First-principles data

Calculations on Sr2Rh5Cu12 in R-3m with DFT-r2SCAN yield a volume per atom of 15 Å³/atom. Calculations on Sr4Nb2O9 in P1 with r2SCAN shifted to the HSE06 gap yield a refractive index at 18° from [001] at a wavelength of 589 nm of 2.04, an index of refraction at 51° to the b-axis for a wavelength of 589 nm of 2.08 and an index of refraction at 24° to the a-axis for a wavelength of 589 nm of 2.09. Calculations on TaWB2 in Amm2 with DFT-r2SCAN yield a stiffness matrix element C11 of 596 GPa, a stiffness matrix element C12 of 209 GPa, a stiffness matrix element C13 of 193 GPa, a stiffness matrix element C22 of 545 GPa, a stiffness matrix element C23 of 216 GPa and a stiffness matrix element C33 of 593 GPa. With r2SCAN+U, we obtain for Na3Mn(BO3)(PO4) in P21/m a closest B–O contact distance of 1.33 Å, a closest P–O contact distance of 1.53 Å, a closest Mn–O contact distance of 1.92 Å and a closest Na–O contact distance of 2.29 Å.